Within DFT (r2SCAN), Sc₂CoSrS₆ (Cm) is found to have a ρ_calc of 3.61 g/cm³, a decomposition energy (negative if stable) of 72 meV/atom, an E_coh per atom of 4.92 eV/atom and a total DOS at the Fermi energy of 0.09 per eV per atom.
Within DFT (r2SCAN), AlB2-type HfB2 (P6/mmm) is found to have a ρ_calc of 11.21 g/cm³, a decomposition energy (negative if stable) of -271 meV/atom, an E_coh per atom of 7.32 eV/atom and a total DOS at the Fermi energy of 0.09 per eV per atom. Measurements on it find a density of 11.01 g/cm³ and a cohesive energy of 494 kcal/mol (derived from formation enthalpy at 298 K).
Within r²SCAN+rVV10, RuAuF₇ (C2/m) is found to have a ρ_calc of 5.05 g/cm³, a decomposition energy (negative if stable) of 29 meV/atom and an E_coh per atom of 3.47 eV/atom.
K4Mg2TiIrO6F6 (I4/mmm) was studied in r²SCAN+rVV10, where its ρ_calc equals 4.49 g/cm³, its decomposition energy (negative if stable) equals 22 meV/atom and its E_coh per atom equals 4.89 eV/atom.
MoThHgSe₆ (P1) was studied in r²SCAN+rVV10, where its ρ_calc equals 6.76 g/cm³.
AgHgCl4 (P21/c) was studied in r²SCAN+rVV10, where its ρ_calc equals 4.99 g/cm³, its decomposition energy (negative if stable) equals 32 meV/atom, its E_coh per atom equals 2.18 eV/atom and its total DOS at the Fermi energy equals 0.32 per eV per atom.
Hg₂GeBi₄ (Pm) was studied in r²SCAN+rVV10, where its ρ_calc equals 9.87 g/cm³, its decomposition energy (negative if stable) equals 47 meV/atom, its E_coh per atom equals 2.20 eV/atom and its total DOS at the Fermi energy equals 0.18 per eV per atom.
Within DFT (r2SCAN), Cd₅K (P6/mmm) (no spin) is found to have a ρ_calc of 6.39 g/cm³, an E_coh per atom of 1.12 eV/atom and a total DOS at the Fermi energy of 0.376 per eV per atom.
Ga₃In₂N₅ (P2₁) was studied in DFT (r2SCAN), where its ρ_calc equals 6.56 g/cm³, its decomposition energy (negative if stable) equals 16 meV/atom and its E_coh per atom equals 4.14 eV/atom.
Cu₂NaF₆ (C2/m) was studied in DFT (r2SCAN), where its ρ_calc equals 3.98 g/cm³, its decomposition energy (negative if stable) equals -3 meV/atom and its E_coh per atom equals 3.61 eV/atom.
Within DFT (r2SCAN), Ca₅SiAs₂ (Pnma) (no spin) is found to have a ρ_calc of 2.86 g/cm³ and an E_coh per atom of 3.64 eV/atom.
CuBa₄N₃ (P2/c) was studied in DFT (r2SCAN), where its ρ_calc equals 5.63 g/cm³, its decomposition energy (negative if stable) equals 147 meV/atom and its E_coh per atom equals 3.73 eV/atom.
Within DFT (r2SCAN), Zr₂Ge₃ (I-4m2) is found to have a ρ_calc of 7.19 g/cm³, a decomposition energy (negative if stable) of 10 meV/atom, an E_coh per atom of 5.32 eV/atom and a total DOS at the Fermi energy of 0.25 per eV per atom.
Within DFT (r2SCAN), MoSr₂O₅ (Pnma) is found to have a ρ_calc of 4.81 g/cm³, a decomposition energy (negative if stable) of 69 meV/atom and an E_coh per atom of 5.69 eV/atom.
Pd₅CoGe₃ (P-62m) was studied in DFT (r2SCAN), where its ρ_calc equals 10.18 g/cm³, its decomposition energy (negative if stable) equals 40 meV/atom, its E_coh per atom equals 4.50 eV/atom and its total DOS at the Fermi energy equals 0.30 per eV per atom.
PtZr₃B₃ (R-3m) was studied in DFT (r2SCAN), where its ρ_calc equals 8.42 g/cm³, its decomposition energy (negative if stable) equals 296 meV/atom, its E_coh per atom equals 6.64 eV/atom and its total DOS at the Fermi energy equals 0.56 per eV per atom.
Fe3Ga4Al3 (Im-3m) was studied in DFT (r2SCAN), where its ρ_calc equals 5.69 g/cm³, its decomposition energy (negative if stable) equals 189 meV/atom, its E_coh per atom equals 3.60 eV/atom and its total DOS at the Fermi energy equals 0.35 per eV per atom.
NbTaSi₂N₆ (P3m1) was studied in DFT (r2SCAN), where its ρ_calc equals 5.85 g/cm³, its decomposition energy (negative if stable) equals 196 meV/atom and its E_coh per atom equals 6.27 eV/atom.
PdNi₃Cr₃ (Cmcm) (no spin) was studied in DFT (r2SCAN), where its ρ_calc equals 9.14 g/cm³, its E_coh per atom equals 3.83 eV/atom and its total DOS at the Fermi energy equals 1.229 per eV per atom.
Ti₄Al₂Fe₂Sr₇As₂O₁₇ (I4/mmm) was studied in DFT (r2SCAN), where its ρ_calc equals 5.23 g/cm³, its decomposition energy (negative if stable) equals 15 meV/atom, its E_coh per atom equals 5.97 eV/atom and its total DOS at the Fermi energy equals 0.03 per eV per atom.
Within DFT (r2SCAN), silicon(IV) oxide (SiO₂) (C2/m) is found to have a ρ_calc of 3.27 g/cm³, a decomposition energy (negative if stable) of 238 meV/atom and an E_coh per atom of 6.23 eV/atom. When SiO2 (cristobalite) is measured, the cohesive energy is 1845 kJ/mol. When SiO2 (hexagonal quartz-like) is measured, the density is 2.65 g/cm³.
Cr₂Mg₂S₅ (P-6m2) was studied in r²SCAN+rVV10, where its ρ_calc equals 3.12 g/cm³, its decomposition energy (negative if stable) equals 191 meV/atom and its E_coh per atom equals 4.11 eV/atom.
Mo₄Nb₃Li₃B₂₀ (Immm) was studied in DFT (r2SCAN), where its ρ_calc equals 5.76 g/cm³, its decomposition energy (negative if stable) equals 33 meV/atom, its E_coh per atom equals 6.23 eV/atom and its total DOS at the Fermi energy equals 0.19 per eV per atom.
Within DFT (r2SCAN), VLiTe₂ (C2/m) is found to have a ρ_calc of 5.54 g/cm³, a decomposition energy (negative if stable) of 23 meV/atom, an E_coh per atom of 3.48 eV/atom and a total DOS at the Fermi energy of 0.31 per eV per atom.